According to RPBE on rescaled r2SCAN geometries, a substrate-free layer, 0.27 nm thick, parallel to the (110) plane of cubic Ir (Fm-3m) (at 300 K, for charge transport in the [1-10] direction in a slab of 2 atomic planes) (remark: not checked against measurements) has a ballistic conductance per unit width of 6.49 G₀/nm, a ballistic conductance normalised to cross-sectional area of 1.83 ×10¹⁵ S/m², a ballistic conductance per area normalized to the bulk value of 0.918 and a bulk-normalized conductivity (CRTA, same τ as bulk) of 0.827.

At the PBEsol + non-self-consistent spin-orbit coupling on rescaled r2SCAN geometries level, a substrate-free layer, 3 nm thick, parallel to the (100) plane of cubic Mo (Im-3m) (at 300 K, for charge transport in the [001] direction in a slab of 19 atomic planes) (remark: not checked against measurements) shows a ballistic conductance per unit width of 29.1 G₀/nm, a ballistic conductance normalised to cross-sectional area of 0.757 ×10¹⁵ S/m², a ballistic conductance per area normalized to the bulk value of 0.585 and a bulk-normalized conductivity (CRTA, same τ as bulk) of 0.383.

At the DFT (r2SCAN) level, a free-standing 0.76 nm thick (100) film of Rh (Fm-3m) (4 atomic layers, with 6.9 F atoms/nm² adsorbed in an ordered layer on the top face, 300 K, current along [001]) (remark: not checked against measurements; magnetic here, unlike the bulk, perhaps spuriously; functionals differ widely on its moments) shows a ballistic conductance per unit width of 14.5 G₀/nm, a ballistic conductance normalised to cross-sectional area of 1.47 ×10¹⁵ S/m², a ballistic conductance per area normalized to the bulk value of 0.619, a bulk-normalized conductivity (CRTA, same τ as bulk) of 0.362, a majority-spin ballistic conductance fraction G_maj/(G_maj + G_min) of 46 % and a fraction of the adsorbate-free film's ballistic conductance along the same lattice direction of 0.830.

At the DFT (r2SCAN) level, a substrate-free layer, 0.76 nm thick, parallel to the (110) plane of cubic Cu (Fm-3m) (6 atomic planes, ordered array of 5.5 O adatoms per nm² on the upper surface, at 300 K, current flow in the [001] direction) (remark: not checked against measurements) shows a ballistic-limit G/W (chemical potential shift Δμ = -0.2 eV) of 5.09 G₀/nm, a ballistic-limit G/W (chemical potential shift Δμ = -0.1 eV) of 5.95 G₀/nm, a ballistic-limit G/W (chemical potential shift Δμ = +0.1 eV) of 5.70 G₀/nm and a ballistic-limit G/W (chemical potential shift Δμ = +0.2 eV) of 5.57 G₀/nm.